Simulation summary

r2SCAN+rVV10 gives the antipolar Pbca phase of Hf$_{0.5}$Zr$_{0.5}$O$_{2}$ with Gd substituted on 12.5% of the cation sites and 3.12% of the O sites vacant for charge compensation (film constrained in plane to the (001) net of the polar phase, biaxially strained by 0%, own lowest-energy orientation, alloy modeled by one Hf$_{14}$Zr$_{14}$Gd$_{4}$O$_{62}$ SQS) an average Bader charge of Gd of 2.21 e, an average Bader charge of Hf of 2.72 e, an average Bader charge of Zr of 2.68 e and an average Bader charge of O of -1.36 e.